Computed values

With B3LYP-D4/C-PCM with 12 explicit outer waters, we obtain for [Te(HO2)2(OH)2(H2O)] dissolved in water (square pyramidal, singlet, ligand bound by 2 O, protonated at O ×2; ligand, in any protonation state: peroxide) a mean coordination bond length ⟨Te–O_lig⟩ of 2.146 angstrom, an average tellurium–hydroxide bond distance of 1.984 angstrom, a mean Te–O(water) bond distance of 2.520 angstrom, a number of solute–outer water hydrogen bonds with the solute as donor of 5 and a number of H-bonds accepted by the solute from the outer waters of 6.